DFT results

crystal; system; theory; remark; O-projected weight of the valence band edge; Ti-projected weight of the conduction band edge; Hf-projected weight of the conduction band edge; O-projected weight of the conduction band edge
perovskite BaTiO3 with 2 Ca for Ba and 2 Hf for Ti in 8 formula units; one quasi-random cell, stress-free, space group Cm; r2SCAN+rVV10; not checked against measurements; 0.99; 0.84; 0.08; 0.05